Ga-Zn-O in the amorphous phase (Ga:Zn at. ratio 1:1), Ga atom (bonded to 4 O; 3.88 Å from the defect) at an O vacancy (charge 0; the missing O was bonded to 3 Ga; nearest metals Ga at 1.6 Å, Ga at 1.7 Å, Ga at 2.4 Å, Zn at 3.0 Å and Zn at 3.4 Å) | r²SCAN (remark: such values missed their lab check; a learned potential made the glass) | C_Q(⁷¹Ga): 22.4 MHz | EFG asymmetry parameter η: 0.58
amorphous Ga-Zn oxide (Ga:Zn = 1:5), Ga atom (bonded to 4 O; 3.70 Å from the defect) at an O vacancy holding two H (charge 0; as two H on metals; the missing O was bonded to 4 Zn; nearest metals Zn at 1.6 Å, Zn at 2.1 Å, Zn at 2.1 Å, Zn at 2.7 Å and Zn at 3.5 Å) | r²SCAN (remark: such values missed their lab check; a learned potential made the glass; includes a lasting rearrangement of the glass) | C_Q(⁷¹Ga): 8.5 MHz | EFG asymmetry parameter η: 0.66
amorphous In-Ga-Zn oxide (In:Ga:Zn = 1:4:1), Ga atom (bonded to 4 O at 1.79 to 1.87 Å), defect-free, quenched sample 4 | r2SCAN with semicore states (remark: such values missed their lab check; a learned potential made the glass) | C_Q(⁷¹Ga): -19.3 MHz
Ga-Zn-O in the amorphous phase (Ga:Zn at. ratio 5:1), Ga atom (bonded to 5 O at 1.86 to 2.13 Å), quenched sample no. 6, free of defects | r2SCAN with semicore states (remark: such values missed their lab check; a learned potential made the glass) | C_Q(⁷¹Ga): -21.2 MHz
amorphous In-Ga oxide (In:Ga = 2:1), Ga atom (bonded to 4 O at 1.79 to 2.01 Å), defect-free, quenched sample 3 | r2SCAN with semicore states (remark: such values missed their lab check; a learned potential made the glass) | C_Q(⁷¹Ga): 31.1 MHz
In-Ga-O in the amorphous phase (In:Ga at. ratio 1:5), Ga atom (bonded to 5 O; 2.48 Å from the defect) at interstitial H (charge -1; as a hydroxyl; nearest metals Ga at 2.5 Å, Ga at 2.5 Å, Ga at 2.6 Å, Ga at 2.6 Å and Ga at 2.9 Å) | r²SCAN (remark: such values missed their lab check; a learned potential made the glass; metals trap two of the electrons, and in HSE06 such forms are almost never as stable as charge +1; includes a lasting rearrangement of the glass) | C_Q(⁷¹Ga): -21.4 MHz | EFG asymmetry parameter η: 0.74
amorphous form of Ga2O3, Ga atom (bonded to 4 O; 3.55 Å from the defect) at interstitial H (charge -1; as H on metal; nearest metals Ga at 1.6 Å, Ga at 2.0 Å, Ga at 3.1 Å, Ga at 3.6 Å and Ga at 3.6 Å) | HSE06 on r2SCAN geometries (remark: such values missed their lab check; a learned potential made the glass; usually not the lowest form at this charge; the sign means little, as η is near 1) | C_Q(⁷¹Ga): -23.5 MHz
amorphous In-Ga-Zn-O (In:Ga:Zn = 1:2:1), Ga atom (with a share of the trapped electrons; neighbours O at 1.88, 1.97 and 2.03 Å; nearest metal Zn at 2.71 Å; 1.57 Å from the defect) at an O vacancy (charge 0; the missing O was bonded to 1 In, 1 Ga and 1 Zn; nearest metals Ga at 1.6 Å, Zn at 1.8 Å, In at 2.5 Å, Zn at 3.2 Å and Ga at 3.3 Å) | LAK on r2SCAN geometries (remark: such values missed their lab check; a learned potential made the glass) | C_Q(⁷¹Ga): -27.1 MHz | EFG asymmetry parameter η: 0.55
amorphous In-Ga oxide (In:Ga = 1:2), Ga atom (bonded to 4 O; 3.18 Å from the defect) at an O vacancy (charge 0; the missing O was bonded to 1 In and 2 Ga; nearest metals In at 1.6 Å, Ga at 1.7 Å, Ga at 2.4 Å, Ga at 3.2 Å and Ga at 3.7 Å) | HSE06 on r2SCAN geometries (remark: such values missed their lab check; a learned potential made the glass) | C_Q(⁷¹Ga): -11.4 MHz
amorphous In-Ga-Zn-O (In:Ga:Zn = 3:1:2), Ga atom (bonded to 4 O; 3.96 Å from the defect) at an O vacancy holding one H (charge +1; as H on metal; the missing O was bonded to 1 In and 2 Zn; nearest metals Zn at 1.9 Å, Zn at 2.0 Å, In at 2.1 Å, In at 3.3 Å and Ga at 3.4 Å) | HSE06 on r2SCAN geometries (remark: such values missed their lab check; a learned potential made the glass) | C_Q(⁷¹Ga): 15.9 MHz
In-Ga-O in the amorphous phase (In:Ga at. ratio 1:1), Ga atom (bonded to 4 O; 3.03 Å from the defect) at an O vacancy (charge +2; the missing O was bonded to 1 In and 3 Ga; nearest metals Ga at 2.2 Å, Ga at 2.3 Å, Ga at 2.3 Å, In at 2.7 Å and Ga at 3.0 Å) | HSE06 on r2SCAN geometries (remark: such values missed their lab check; a learned potential made the glass) | C_Q(⁷¹Ga): -13.6 MHz
Ga-Zn-O in the amorphous phase (Ga:Zn at. ratio 2:1), Ga atom (bonded to 4 O at 1.80 to 1.89 Å) (the lower in coupling of 2 such), quenched sample no. 3, free of defects | LAK on r2SCAN geometries (remark: such values missed their lab check; a learned potential made the glass) | C_Q(⁷¹Ga): -16.3 MHz
In-Ga-O in the amorphous phase (In:Ga at. ratio 3:1), Ga atom (bonded to 4 O; 3.80 Å from the defect) at an O vacancy holding one H (charge +1; as H on metal; the missing O was bonded to 2 In and 2 Ga; nearest metals Ga at 1.9 Å, In at 2.3 Å, Ga at 2.4 Å, In at 2.5 Å and Ga at 3.4 Å) | r²SCAN (remark: such values missed their lab check; a learned potential made the glass; the structure isn't a minimum in HSE06; includes a lasting rearrangement of the glass) | C_Q(⁷¹Ga): -11.5 MHz | EFG asymmetry parameter η: 0.68
amorphous In-Ga-Zn-O (In:Ga:Zn = 3:2:1), Ga atom (bonded to 5 O at 1.86 to 2.05 Å), quenched sample no. 7, free of defects | LAK on r2SCAN geometries (remark: such values missed their lab check; a learned potential made the glass; the sign means little, as η is near 1) | C_Q(⁷¹Ga): -13.5 MHz
amorphous In-Ga-Zn-O (In:Ga:Zn = 2:3:1), Ga atom (bonded to 5 O at 1.89 to 2.01 Å), quenched sample no. 6, free of defects | r2SCAN with semicore states (remark: such values missed their lab check; a learned potential made the glass) | C_Q(⁷¹Ga): -6.4 MHz
Ga-Zn-O in the amorphous phase (Ga:Zn at. ratio 1:2), Ga atom (bonded to 4 O at 1.83 to 1.86 Å) (the highest in coupling of 3 such), quenched sample no. 4, free of defects | r2SCAN with semicore states (remark: such values missed their lab check; a learned potential made the glass) | C_Q(⁷¹Ga): 20.0 MHz